Computed values

- rhombohedral In$_{2}$CdSiO$_{6}$ (R3): PBEsol softest optical mode frequency at q = 0 (negative if unstable) 97.88 1/cm, mean electronic dielectric constant ε$_{∞}$ 4.735, long-wavelength index of refraction (isotropic average) 2.176, signed birefringence (n$_{ε}$ − n$_{ω}$) -0.061